Calculated properties

According to PBEsol, Si: silicon with 2 N and 1 H added, in charge state +1, structure e4abc1 has an energy from the start of -0.81 eV.